DFT results

Task: estimate the transition-state theory on r2SCAN on r2SCAN+rVV10 geometries result for one CO molecule in non-crystalline As2Se3 (remark: not checked against measurements; a learned potential made the glass; uncertain by an order of magnitude or more; a real film may be far more permeable; in some cells a lower path may be missing, or one of the path's saddles is unconfirmed, so the barrier may be too low).
Answer: log10 of the permeability in mol/(m s Pa) (dilute gas, 25 °C, median over 5 cells) -34.6, log10 of the permeability in mol/(m s Pa) (dilute gas, 200 °C, median over 5 cells) -27.5 and log10 of the permeability in mol/(m s Pa) (dilute gas, 400 °C, median over 5 cells) -23.7

Task: estimate the HSE06 ΔSCF on HSE06+D3(BJ) geometries result for a Se atom (bonded to 3 W at 2.51 to 2.52 Å; 3.1 Å from the defect's centre; 1.6 Å into the monolayer WSe2 from the interface) at an O dangling bond (backed by two Hf) with F in place of the O (charge 0; 1.4 Å into the amorphous HfO2 from the interface) in a stack of a-HfO2/1L-WSe2 heterostructure (remark: atoms' shifts narrowly missed their lab check; one small model of the interface).
Answer: core-level Se 3d binding-energy shift (relative to the mean line inside the monolayer WSe2 without the defect) -0.06 eV